First-principles data

Task: estimate the r2SCAN+rVV10 result for magnesium gallium selenide in I-4.
Answer: highest vibration at Γ, without the longitudinal shift 291 cm⁻¹, frequency of the strongest Raman line 135 cm⁻¹, scattering efficiency of the strongest Raman line above 50 cm⁻¹ 2038.4 10⁻⁹ per cm and steradian, scattering efficiency of all the Raman lines above 50 cm⁻¹, longitudinal ones aside 3652.2 10⁻⁹ per cm and steradian and share of the strongest Raman line in the area of all above 50 cm⁻¹, longitudinal ones aside 56 %

Q: What does r2SCAN give for KBBr4 in Pnna?
A: The highest vibration at Γ, without the longitudinal shift is 618 cm⁻¹, the strongest Raman line between 120 and 400 cm⁻¹ is 238 cm⁻¹, the scattering efficiency of the strongest Raman line between 120 and 400 cm⁻¹ is 86.3 10⁻⁹ per cm and steradian, the scattering efficiency of all the Raman lines between 120 and 400 cm⁻¹, longitudinal ones aside is 160.9 10⁻⁹ per cm and steradian and the share of the strongest Raman line between 120 and 400 cm⁻¹ in the spectrum's area is 36 %.